Computed values

AgLi3Sr4As4 (Imm2); PBEsol; atomic volume 23.3 Å³ per atom
Al4PdLaGe2 (R-3m); PBEsol; atomic volume 20.1 Å³ per atom
NiTi3 (Pm-3n); r2SCAN; atomic volume 14.9 Å³ per atom
TiWC (Pmn21); PET-OMAD-S (machine-learned potential); atomic volume 12.3 Å³ per atom
BeMgSi2As4 (I-4); HISS; atomic volume 20.9 Å³ per atom
W6NbTa (P4/mmm); MACE-MPA-0 (machine-learned potential); atomic volume 16.5 Å³ per atom
ZnCaBa (P4/nmm); PBEsol; atomic volume 34.0 Å³ per atom
CsCaLaI6 (P312); r2SCAN+SOC; atomic volume 54.3 Å³ per atom
Zr4N2SbS (P-6m2); r2SCAN+SOC; atomic volume 16.2 Å³ per atom
Nb2Ba2O7 (C2/m), -3% uniaxial strain along [010]; MACE-MPA-0 (machine-learned potential); atomic volume 21.0 Å³ per atom
MgHg4STe4 (Imm2); r2SCANh; atomic volume 32.5 Å³ per atom
In4AgCd3Sr4 (Pm); PBEsol; atomic volume 27.7 Å³ per atom
Cd5Se2Te3 (R3m); PBEsol; atomic volume 31.7 Å³ per atom
Ag2InSb (Pmmm); SevenNet-l3i5 (machine-learned potential); atomic volume 23.3 Å³ per atom
MgSiAs2 (Cm); r2SCAN; atomic volume 23.5 Å³ per atom
Ag3Ir (Pm-3m); SevenNet-0 (machine-learned potential); atomic volume 17.0 Å³ per atom